Within rev-vdW-DF2, MoNbN₂ (No. 58) is found to have an electronic DOS in a window of about ±0.4 eV centered on the Fermi energy of 0.433 states/eV per atom.
AlZrNbN₃ (No. 107) (on the lattice of NbZrCrN3) was studied in DFT (PBE), where its electronic DOS in a window of about ±0.4 eV centered on the Fermi energy equals 0.299 states/eV per atom.
Within vdW-DF-C09, SnMoS₃Se (No. 156) (on the lattice of MoReS3Se) is found to have an electronic DOS in a window of about ±0.4 eV centered on the Fermi energy of 0.281 states/eV per atom.
MoZrO₄ (No. 4) (+4.5% uniaxial strain along [001]) was studied in DFT (PBE), where its electronic DOS in a window of about ±0.4 eV centered on the Fermi energy equals 0.349 states/eV per atom.
Within DFT (PBE), NiCoMn₂ (No. 47) (at 12 GPa) is found to have an electronic DOS in a window of about ±0.4 eV centered on the Fermi energy of 1.236 states/eV per atom and a maximum site-projected spin moment of 2.138 μB.
Within DFT (r2SCAN), Al8N5P3 (P3m1) is found to have an electronic DOS in a window of about ±0.4 eV centered on the Fermi energy of 0.040 states/eV per atom.
Within LAK, Nb₅Ta₃N₈ (No. 44) is found to have an electronic DOS in a window of about ±0.4 eV centered on the Fermi energy of 0.154 states/eV per atom.
Sn₂Hf₃Se₆Te₄ (No. 156) was studied in PBE+D3(BJ), where its electronic DOS in a window of about ±0.4 eV centered on the Fermi energy equals 0.301 states/eV per atom.
Within r2SCAN+D3(BJ)+SOC, InB5P6 (Amm2) is found to have an electronic DOS in a window of about ±0.4 eV centered on the Fermi energy of 0.090 states/eV per atom.
Within WC, Ru₃TaO₈ (No. 65) is found to have an electronic DOS in a window of about ±0.4 eV centered on the Fermi energy of 0.594 states/eV per atom.
Within DFT (PBE), WTaSe₄ (No. 164) (+1.6% uniaxial strain along [1-100]) is found to have an electronic DOS in a window of about ±0.4 eV centered on the Fermi energy of 0.351 states/eV per atom.
Within DFT (PBEsol), NiNbSi (No. 93) is found to have an electronic DOS in a window of about ±0.4 eV centered on the Fermi energy of 0.854 states/eV per atom.
MoW₅N₆ (No. 187) (at 10 GPa) was studied in RPBE, where its electronic DOS in a window of about ±0.4 eV centered on the Fermi energy equals 0.515 states/eV per atom.
Ni₉Fe₂Mn (No. 123) (+3% biaxial strain in the (110) plane, other dimensions held) was studied in DFT (PBE), where its electronic DOS in a window of about ±0.4 eV centered on the Fermi energy equals 0.847 states/eV per atom, its DOS spin polarization near EF equals -41.47 % and its maximum site-projected spin moment equals 3.366 μB.
Sn₄RuMg (No. 140) (+1.2% biaxial strain in the (001) plane) was studied in DFT (PBE) (remark: doubtful), where its electronic DOS in a window of about ±0.4 eV centered on the Fermi energy equals 0.276 states/eV per atom.
Nb₃AsP₂ (No. 8) (Cm order with 25% unlike pairs) was studied in DFT (PBEsol), where its electronic DOS in a window of about ±0.4 eV centered on the Fermi energy equals 0.268 states/eV per atom and its energy measured from that of the Cm ordering with an unlike-pair fraction of 42% equals -4.340 meV/atom.
W₃K₂O₉ (No. 164) (-1.5% uniaxial strain along [11-20], other dimensions held) was studied in DFT (PBE), where its electronic DOS in a window of about ±0.4 eV centered on the Fermi energy equals 0.161 states/eV per atom.
MgCa (No. 166) (R-3m order) was studied in MS2, where its electronic DOS in a window of about ±0.4 eV centered on the Fermi energy equals 0.894 states/eV per atom.
WNbTe₄ (No. 164) was studied in SCAN (remark: doubtful), where its electronic DOS in a window of about ±0.4 eV centered on the Fermi energy equals 0.441 states/eV per atom.
Within DFT (PBEsol), PbSiGe₂ (No. 115) (P222 order) is found to have an electronic DOS in a window of about ±0.4 eV centered on the Fermi energy of 0.136 states/eV per atom and a total energy with respect to the P4̄m2-ordered phase of 0.000 meV/atom.
Ta2NbN3 (Pmm2) was studied in DFT (PBEsol), where its electronic DOS in a window of about ±0.4 eV centered on the Fermi energy equals 0.116 states/eV per atom.
inverse trirutile WCr₂O₆ (No. 136) (spins alternating (100) planes) was studied in DFT (PBEsol), where its electronic DOS in a window of about ±0.4 eV centered on the Fermi energy equals 0.202 states/eV per atom, its maximum site-projected spin moment equals 2.547 μB and its energy relative to the FM-initialized state equals -7.71 meV per Cr atom. As measured, WCr2O6 (tetragonal, P42/mnm) has an ordered moment of 2.1 μB (for Cr, neutron diffraction).
Within DFT (PBEsol), Nb3HfO8 (Cmmm) is found to have an electronic DOS in a window of about ±0.4 eV centered on the Fermi energy of 0.552 states/eV per atom.
YMg₄Ca (No. 187) was studied in DFT (PBE), where its electronic DOS in a window of about ±0.4 eV centered on the Fermi energy equals 0.830 states/eV per atom.